Calculations on a surface Ta atom (bonded to 5 N, and to F of the adsorbate; 0.7 Å below the adsorbate-free surface's top heavy atom) beside intact adsorbed CHF3 on TaN(100) (cubic, clean, distorted) (coverage 0.65 per nm²) with r²SCAN+rVV10 (remark: the thin slab distorts; the surface is metastable, as it has a lower form) yield a d_min(Ta–N) of 2.15 Å, a longest Ta-N bond distance of 2.30 Å and a surface–adsorbate Ta–F bond length of 2.47 Å.
With r²SCAN+rVV10, we obtain for a Ta atom (in C6H18N3Ta; bonded to 3 N, and to 2 O of the surface) of the adsorbed product of the step O-H* + O-Ta(NMe2)4* → (O)2Ta(NMe2)3* + HNMe2 (earlier: Ta(NMe2)5 binds at O-H and loses NMe2 as HNMe2) on SiO2 (amorphous, 4.1 surface OH per nm²) (coverage 0.69 per nm²) (remark: one small patch, and a learned potential made the glass; the surface is metastable, as it has a lower form; the product may have lower forms) a d_min(Ta–N) of 1.93 Å, a longest Ta-N bond distance of 1.99 Å, a distance from Ta to the nearest surface O atom of 1.96 Å, a distance from Ta to the farthest surface O atom bonded to it of 2.10 Å and a height h above the top non-H atom of the adsorbate-free slab of 0.2 Å.